According to r2SCAN, NbCoGa2 in P4/mmm (on the lattice of VCoGa2) has a magnetization M of 0.12 μ_B/atom.
At the r2SCAN level, tetragonal Ga3GeTi4Y4 in I4mm, tetragonal (remark: doubtful) shows a magnetization M of 0.29 μ_B/atom.
According to HISS, tetragonal Hf2N4VZr in P4mm, tetragonal (constrained to the Hf2ZrTiN4 lattice) has a magnetization M of 0.31 μ_B/atom.
According to HSE06, monoclinic CuNiO2 in C2/m, monoclinic (ε_biax = +1% in the (001) plane) (remark: doubtful) has a magnetization M of 0.25 μ_B/atom.
At the HSE12 level, monoclinic FeSe3Ta in P21/m, monoclinic (remark: not the ground state) shows a magnetization M of 0.59 μ_B/atom.
At the HSE06 level, orthorhombic MnNi in Pmma, orthorhombic (constrained to the MnPt lattice) shows a magnetization M of 0.03 μ_B/atom.
According to LDA, trigonal FK2O2Ru in P-3m1, trigonal has a magnetization M of 0.06 μ_B/atom.
According to PBEsol, hexagonal MoSe4V in P-6m2, hexagonal has a magnetization M of 0.15 μ_B/atom.
According to r²SCAN+rVV10, TiV2SnS8 in P2/m has a magnetization M of 0.17 μ_B/atom.
According to GAM, orthorhombic Co2Fe2MnSc in Imm2, orthorhombic has a magnetization M of 1.95 μ_B/atom.
According to WC, orthorhombic CoNiRuW in Pmmm, orthorhombic (ε_biax = +3% in the (001) plane) has a magnetization M of 0.15 μ_B/atom.
According to LAK, cubic Ba2FeLaO6 in Fm-3m, cubic (remark: not the ground state) has a magnetization M of 0.30 μ_B/atom.
According to PBEsol, TaTiCrRu in P4mm has a magnetization M of 0.06 μ_B/atom.
At the PBEsol+SOC level, cubic FeIrTiZn in F-43m, cubic shows a magnetization M of 0.22 μ_B/atom.
According to PBEsol, tetragonal Mn2W in I4/mmm, tetragonal (remark: doubtful: it relaxed to a cell whose proportions differ from the given one's by over 8%) has a magnetization M of 0.75 μ_B/atom.
At the HLE17 level, hexagonal S2Te2VW in P-6m2, hexagonal shows a magnetization M of 0.19 μ_B/atom.
According to r2SCAN, monoclinic CrLa2MoO8 in C2, monoclinic (remark: doubtful) has a magnetization M of 0.17 μ_B/atom.
At the PBEsol level, cubic Co2InTi in Fm-3m, cubic (constrained to the HfCo2In lattice) shows a magnetization M of 0.26 μ_B/atom.
According to r²SCAN+D3(BJ), ZrTiV2S8 in C2/m has a magnetization M of 0.17 μ_B/atom.
According to LAK, trigonal AgCo2Ru in P3m1, trigonal (pressurized to 3 GPa) has a magnetization M of 1.25 μ_B/atom.
At the TASK level, orthorhombic Li3O4Rh in Cmmm, orthorhombic (ε_biax = +1% in the (010) plane) shows a magnetization M of 0.00 μ_B/atom.
According to PBEsol+SOC, tetragonal Al3GaGd in I4mm, tetragonal has a magnetization M of 1.37 μ_B/atom.
At the WC level, MgMn2O3 in C2/m shows a magnetization M of 0.00 μ_B/atom.
At the HISS level, cubic CoGeIrMn in F-43m, cubic (pressurized to 12 GPa) shows a magnetization M of 1.29 μ_B/atom.
According to MS1, orthorhombic Cl2O2ScV in Pmm2, orthorhombic has a magnetization M of 0.33 μ_B/atom.
At the PBEsol level, HfVPtS6 in P3m1 (on the lattice of HfNbPtS6) shows a magnetization M of 0.12 μ_B/atom.
According to PBEsol+SOC, monoclinic FeNiPt2 in C2/m, monoclinic has a magnetization M of 1.08 μ_B/atom.
At the PBEsol+SOC level, rhombohedral O6ScV3 in R3, rhombohedral shows a magnetization M of 0.60 μ_B/atom.
At the PBEsol level, Ni2SiO4 in Fd-3m (-1.6% biaxial strain in the (110) plane) shows a magnetization M of 0.57 μ_B/atom.
According to r²SCAN+D3(BJ), orthorhombic Ca2O3V in Immm, orthorhombic (ε_[010] = +1.6%, uniaxial) has a magnetization M of 0.00 μ_B/atom.
At the r2SCAN level, kusachiite (Bi2CuO4) (remark: not the ground state) shows a magnetization M of 0.14 μ_B/atom.
According to HSE06, cubic Co3Si in Pm-3m, cubic (ε_biax = +0.75% in the (111) plane) has a magnetization M of 1.28 μ_B/atom.